First-principles data

formula & space group & case & functional & remark & result \\
\hline
interstitial O in amorphous In-Ga-Zn-O with an In:Ga:Zn atomic ratio of 2:1:3 & - & at a site where it rests at charge 0 as a peroxide ion, with O bonded to In at 2.15 Å, In at 2.27 Å, and O bonded to Zn at 1.93 Å, Zn at 2.07 Å, Fermi level at the conduction band minimum, against ½O2 & DFT (r2SCAN) & a learned potential made the glass; not checked against measurements, and a related check on crystals missed; one site in one model & energy required to form the defect in charge state 0 0.60 eV; energy required to form the defect in charge state -2 -0.36 eV \\
gaseous bis(hexafluoroacetylacetonato)palladium (Pd(hfac)2) & - & O atom (bonded to C and Pd; one of 4 alike), single molecule in vacuum & HSE06 ΔSCF on r2SCAN+rVV10 geometries & its lab check passed, but lacked some of these elements & O 1s binding energy (referenced to the vacuum level, calibrated to one measured line) 538.97 eV; O 1s CLS relative to O coordinated to 2 H in an isolated H2O molecule -0.93 eV \\
the reaction C2H5* + O* → CH3CH* + OH* on Ru(10-15) & - & - & optB88-vdW//rev-vdW-DF2 & the same calculation in rev-vdW-DF2 missed its lab check & ETS − EIS, with the reactants adsorbed separately as the initial state 1.61 eV \\
originally pristine α-quartz SiO2(0001) siloxane surface that has adsorbed 2.8 HBr per square nanometer & - & removal of one surface atom as H2O(g), periodic surface cell, 1.44 nm² in area & HSE06//r2SCAN+rVV10 & not checked against measurements; a rebuilt layer, which a real surface needn't reach; an upper bound & ΔE_rem (minimum over sites found, any ligands supplied by the surface) 2.60 eV \\
a 3-atom Sn cluster on bare β-Mo2N(001) & - & lowest form found, unreacted with the surface & RPBE & the same calculation in r2SCAN+rVV10 missed its lab check & cluster binding energy per atom vs. separated adatoms on the surface (positive = bound) -0.12 eV; detachment energy of one atom to an isolated adatom 0.18 eV; binding energy per atom relative to free atoms (positive = bound) 3.40 eV \\
Sr3Al2Si2 & Immm & r2SCAN structure, axes a < b < c & r2SCAN + Boltzmann transport with a constant mean free path & this method missed its lab check; a component's sign depends on the scattering that is assumed; so anisotropic that a polycrystal's value can lie far from the mean & ordinary Hall effect (OHE) coefficient in a weak a-axis magnetic field at 295 K (negative for electrons) 0.236 ×10⁻¹⁰ m³/C; low-field Hall coefficient R0 for H ∥ b at T = 295 K -1.41 ×10⁻¹⁰ m³/C; low-field ordinary Hall coeff. (295 K, B ∥ c, n-type negative) 4.83 ×10⁻¹⁰ m³/C; orientation-averaged normal Hall coefficient at 295 K (low field, negative for n-type conduction) 1.22 ×10⁻¹⁰ m³/C \\
gas-phase reaction CH3NHCH2CH2N(CH3)CH3 → CH3N(CH2)CH3 + CH3NHCH2 & - & - & RPBE//PBE0-D3(BJ) & not checked against measurements & ΔHr(T = 298 K) 235.7 kJ mol⁻¹ \\
Nb3Rh & Pm-3n & r2SCAN structure & LAK + Boltzmann transport with a constant relaxation time & the same calculation in r2SCAN missed its lab check on Hall coefficients for a constant mean free path & 295 K ordinary Hall coeff. (low field, − for electrons, + for holes) 0.177 ×10⁻¹⁰ m³/C \\
Cu3Al & No. 59 & Cu vacancy, Wyckoff multiplicity 2, point symmetry mm2, axes chosen so that b > a & r2SCAN + dilute-defect thermodynamics & this method missed its lab check on diffusion in compounds & apparent defect formation energy at 300 °C, stoichiometric composition 0.99 eV; effective formation energy at 300 °C with 0.2 at.% excess Al 0.91 eV; effective formation energy at 300 °C with 0.2 at.% excess Cu 1.08 eV \\
monoclinic ZrO2(-111), hydroxylated (4.5 bridging OH per nm²) & - & reaction O-H* + MoO2Cl2 → O-MoO2Cl* + HCl at a full inhibitor layer of butanethiol (bound by BuSH + OH* → C4H9S* + H2O; 3.0 per nm²), less one molecule per cell,, 1.33 nm² of surface per supercell & ωB97M-V//r2SCAN+rVV10 & not checked against measurements; from a constrained structure, not a true saddle; the products lie above the transition state & transition-state energy referenced to the reactants at infinite separation -0.84 eV; ΔETS, inhibited minus uninhibited surface, each at its best site 1.31 eV \\
clean In2O3(111) slab with the bixbyite structure & - & ligand transfer O* + BF3 → O-BF2* + F*, which hands F to a top In atom (originally bonded to 5 O), periodic surface cell, 1.78 nm² in area & r2SCAN+rVV10 & not checked against measurements; the ligand ends on another atom & ΔE_rxn (separated reactants → product) -1.69 eV \\
monoclinic hafnia & - & Au in an interstitial position & DD-RSH-CAM & - & closest gold–oxygen distance, charge state +3 1.95 Å; closest gold–oxygen distance, charge state +2 2.07 Å; closest gold–oxygen distance, charge state +1 2.06 Å; closest gold–oxygen distance, charge state -1 2.20 Å \\
a-InGaZnO4 model prepared by cooling at 3 K/ps & - & O atom (neighbours Zn at 1.87 Å (which has 4 O), Zn at 1.93 Å (4 O), In at 2.07 Å (5 O)), quenched structure 1, no defects, broadening of 1 eV, energy axis shifted so the ZnO peak matches experiment & r2SCAN with a full core hole & not checked against measurements; a learned potential made the glass & peak absorption cross section at the oxygen K edge (1st peak out of 3) 0.76 Mb; σ_peak (O K-edge, 2nd of 3 peaks) 0.92 Mb; oxygen K-edge X-ray absorption cross section at peak 3 of 3 0.83 Mb \\
fluorinated silicate glass (SiOF) containing 7 at.% F (Si36F8O68 cell) & - & one NH3 molecule, lowest-energy site in one cell, centered 2.32 Å from the nearest atom of the pristine glass, shortest contact H–F 2.00 Å & rev-vdW-DF2 on r2SCAN+rVV10 geometries & not checked against measurements; the glass is a bond-switching model & ΔE_sol (free gas → dissolved state, negative if exothermic) -0.53 eV \\
amorphous InGaZnO_x (In/Ga/Zn molar ratio 4/2/3) & - & O atom (bonded to 1 In, 1 Ga and 1 Zn at 1.85 to 2.14 Å), quenched, defect-free, sample ID 4 & DFT (r2SCAN) & such values missed their lab check; a learned potential made the glass & C_Q (e²qQ/h) of ¹⁷O 5.05 MHz; quadrupolar asymmetry 0.65 \\
ABC-type thermal ALD of Mo on Mo(110) (A = Mo(CH2CHCHCH2)3, B = O2, C = H2) & - & doses: 10 Pa for 2 s then 100 Pa for 10 s then 100 Pa for 10 s, with 5 s purges & a mean-field microkinetic model on optB88-vdW//rev-vdW-DF2 (worse than guessing on published processes) & this model missed its lab check; depends on steps whose barriers are unknown; the precursor already loosens a ligand as it lands; the model has no sink for the precursor's carbon, so any that stays limits growth; saturation is unsure, as dense layers rebuild the surface; no growth of Mo, with solid MoO2 favoured; that may be false, as this functional puts deposition too far uphill & net per-cycle Mo growth at 100 °C 0.00 atoms/nm²; net per-cycle Mo growth at 200 °C 0.00 atoms/nm²; net per-cycle Mo growth at 300 °C 0.00 atoms/nm² \\
Rh(111) with a terrace F coverage of 4.0 nm⁻² & - & etch step *RhF2 + *F → RhF3(g) (the Rh is an adatom, and takes F from the terrace), periodic surface cell, 0.99 nm² in area & rev-vdW-DF2//r2SCAN+rVV10 & not checked against measurements; its electronic state is in doubt; r2SCAN+rVV10's magnetism here may be an artefact & activation energy 0.40 eV; activation energy of the reverse reaction, measured from an intermediate 0.11 eV \\
loss of NH2 from gas-phase MoO2(NH2)2⁺ to form MoO2(NH2)⁺ & - & - & ωB97M-V//ωB97X-D3(BJ) & not checked against measurements & ΔE of dissociation at 0 K 2.76 eV \\
amorphous Si3N4 surface with 4.3 NH2 nm⁻² and 4.3 NH nm⁻² & - & reaction N-H* + Ru(EtCp)2 → N-Ru(EtCp)* + EtCpH (Ru(EtCp)2 = bis(ethylcyclopentadienyl)ruthenium) at a full inhibitor layer of butanal (bound by butanal → C4H8O*; 0.9 per nm²), 1.16 nm² surface unit cell, gas-phase pressure of 10 Pa & transition-state theory on r2SCAN+rVV10 & not checked against measurements; its edge-sharing tetrahedra may be unusually reactive; one patch of a glass that a learned potential made; the slab has a lower form; with estimated vibrations & log10 of the desorption rate constant of the gaseous product in s⁻¹ at 250 °C 9.0; lg of the reactive collision probability at the surface at 250 °C -19.7 \\
amorphous In-Ga-Zn oxide (In:Ga:Zn = 5:1:3) & - & O atom (bonded to 2 In and 1 Ga; to 2 In, 1 Ga and 1 Zn without the defect; 2.41 Å from the defect) at interstitial H (charge -1; as H on metal; nearest metals In at 1.8 Å, Zn at 1.9 Å, In at 2.3 Å, Ga at 2.5 Å and Zn at 3.4 Å) & DFT (r2SCAN) & such values missed their lab check; a learned potential made the glass; usually not the lowest form at this charge & C_Q (e²qQ/h) of ¹⁷O 4.49 MHz; quadrupolar asymmetry 0.36 \\
Si-terminated bare CoSi2(111) surface (outermost trilayer Si-Co-Si) & - & N atom (bonded to 3 C, and to Si of the surface) of intact adsorbed NMe3, surface concentration Γ = 0.91 nm⁻² & PBEsol ΔSCF on r2SCAN+rVV10 geometries & not checked against measurements & core-level N 1s binding-energy shift (relative to N bonded to 3 C in gaseous NMe3, after adding the adsorbate-free surface's work function) 1.03 eV \\
Ni2Al3 & No. 164 & O atoms dispersed at random in the lattice interstices, c = 12.0/100 per lattice site, initialized at the position found in a DFT site search & DFT (PBEsol) & the interstitials may not be on their most stable site; many interstitials left their starting site; not fully relaxed & atomic RMSD from ideal lattice sites 0.22 Å; largest principal strain against the perfect crystal at equal volume (in any cell, uncertain by up to 2 points) 2.7 %; average number of Al neighbors per interstitial atom 3; average number of Ni neighbors per interstitial atom 1 \\
bond scission step C2H2* → CHC* + H* on the Al/Ni-terminated (110) facet of NiAl decorated with Al adatoms at 12.8 nm⁻² & - & slab area 0.94 × 10⁻¹⁴ cm² per cell & r2SCAN+rVV10//rev-vdW-DF2 & not checked against measurements; an adsorbed state may be short-lived & surface reaction energy ΔE, each adsorbate in its own cell 0.97 eV \\
gaseous SMe⁺ & - & triplet, cation of: methanethiyl radical & ωB97X-D3(BJ) & - & Hirshfeld charge of the CH3 group 0.35 e; q_Hirshfeld(S) 0.65 e; Hirshfeld spin population on the CH3 group 0.27; integrated spin density on the S atom (Hirshfeld partitioning) 1.73 \\